First-principles data

- hexagonal WSe$_2$(0001)/monoclinic Ta$_2$O$_5$(100): r2SCAN+rVV10 with HSE06 band edges valence offset (film less substrate) 3.75 eV, conduction offset (film less substrate) 0.48 eV
- IrO$_2$/4H-SiC(000$\bar{1}$) Schottky junction: r2SCAN with HSE06 band edges (remark: this method failed its lab check) electron barrier 1.69 eV, hole barrier 1.44 eV; vs observed: IrO2 on SiC (4H): Schottky barrier for electrons = 1.64 eV (298 K, as-deposited contact, zero-bias apparent barrier, I-V)
- orthorhombic YGe(010)/hexagonal YSi$_2$(10$\bar{1}$1) junction: r2SCAN+rVV10 work of separation 1.73 J/m², shortest distance across 2.50 Å, contact potential -1.45 eV
- orthorhombic Ag$_3$Sn(100)/SiC(111)B [F$\bar{4}$3m] junction: r2SCAN+rVV10 shortest distance across 2.22 Å, interface dipole -1.30 eV